When substrate-free 1L 2H-MoS₂ with one Al adatom is calculated with dielectric-dependent range-separated hybrid r2SCAN, the most stable charge with Fermi level in mid gap is 1 e, the highest stable charge is 1 e and the lowest stable charge is 0.00 e. When O adatom on free-standing phosphorene is calculated with rev-vdW-DF2, the most stable charge with Fermi level in mid gap is 0.00 e. We ran r2SCAN+rVV10 on substrate-free 1L 2H-WSe₂ with one Pt adatom and found that its most stable charge with Fermi level in mid gap is 0.00 e. When Zr-substitutional Ta in freestanding ML 1T-ZrS₂ is calculated with dielectric-dependent range-separated hybrid r2SCAN (remark: a charge is only barely stable), the most stable charge with Fermi level in mid gap is 1 e, the highest stable charge is 1 e and the lowest stable charge is -2 e. We ran r2SCAN+rVV10 on Si on W's site in free-standing monolayer 2H-WS2 and found that its most stable charge with Fermi level in mid gap is 0.00 e. When Ru on Mo's site in free-standing monolayer 2H-MoSe2 is calculated with rev-vdW-DF2, the most stable charge with Fermi level in mid gap is 0.00 e. When free-standing single layer of 1T-PtSe₂ with one adsorbed selenium atom is calculated with r2SCAN+rVV10, the most stable charge with Fermi level in mid gap is 0.00 e. We ran rev-vdW-DF2 on an intralayer Se interstitial in free-standing monolayer Janus 2H-MoSSe and found that its most stable charge with Fermi level in mid gap is 0.00 e. We ran dielectric-dependent range-separated hybrid r2SCAN on Se-substitutional Te in freestanding ML 1T-ZrSe₂ (remark: a charge is only barely stable) and found that its most stable charge with Fermi level in mid gap is 0.00 e, its highest stable charge is 2 e and its lowest stable charge is 0.00 e. We ran r2SCAN+rVV10 on B interstitial within a freestanding 2H-MoTe₂ monolayer and found that its most stable charge with Fermi level in mid gap is 0.00 e. We ran dielectric-dependent range-separated hybrid r2SCAN on Sb-doped puckered SnSe monolayer, Sb on the Sn sublattice, free-standing and found that its most stable charge with Fermi level in mid gap is 1 e, its highest stable charge is 1 e and its lowest stable charge is -1 e. When Sn-substitutional S in freestanding ML 1T-SnS₂ is calculated with rev-vdW-DF2 (remark: a further charge may be stable), the most stable charge with Fermi level in mid gap is 0.00 e. When a lateral S divacancy within one S sublayer of suspended monolayer GaS is calculated with dielectric-dependent range-separated hybrid r2SCAN, the most stable charge with Fermi level in mid gap is 0.00 e, the highest stable charge is 2 e and the lowest stable charge is -2 e. We ran rev-vdW-DF2 on a vacancy of Se in free-standing monolayer WSSe (Janus 2H) and found that its most stable charge with Fermi level in mid gap is 0.00 e. When chromium on the nitrogen site in freestanding monolayer h-BN is calculated with r2SCAN+rVV10, the most stable charge with Fermi level in mid gap is 0.00 e. When Cl on an outer site of N in free-standing monolayer MoSi2N4 is calculated with HSE06, the most stable charge with Fermi level in mid gap is 0.00 e, the highest stable charge is 0.00 e and the lowest stable charge is -1 e. When a pair of adjacent Se vacancies in the same plane of a freestanding puckered GeSe monolayer is calculated with r2SCAN+rVV10, the most stable charge with Fermi level in mid gap is 0.00 e. When OH on Se's site in free-standing monolayer 1T-HfSe2 is calculated with dielectric-dependent range-separated hybrid r2SCAN, the most stable charge with Fermi level in mid gap is 1 e, the highest stable charge is 1 e and the lowest stable charge is -1 e. When free-standing BiOCl monolayer with C at the O site is calculated with rev-vdW-DF2 (remark: a further charge may be stable), the most stable charge with Fermi level in mid gap is 2 e. When Se-substitutional O in freestanding ML 1T-SnSe₂ is calculated with r2SCAN+rVV10, the most stable charge with Fermi level in mid gap is 0.00 e. When an adatom of O on free-standing pentagonal monolayer PdSe₂ is calculated with r2SCAN+rVV10, the most stable charge with Fermi level in mid gap is 0.00 e. When W on an inner site of N in free-standing monolayer WSi2N4 is calculated with r2SCAN+rVV10, the most stable charge with Fermi level in mid gap is 0.00 e.